r2SCAN+rVV10 run on hydroxylated (101) face of α-cristobalite SiO2 with 4.9 OH nm⁻² present as single silanols, band of the bend of CH bonded to two C and Ir (mixed with the Si-O stretch of OH bonded to Si; the 3rd highest in wavenumber of 5 such; one mode per cell) at the reacting site after the step O-H* + Ir(MeCp)(chd) → O-Ir(chd)* + MeCpH (chd = 1,3-cyclohexadiene), cell covering 1.6 square nanometres (remark: the product may have lower forms) finished: participation of the named motion in the band = 37 %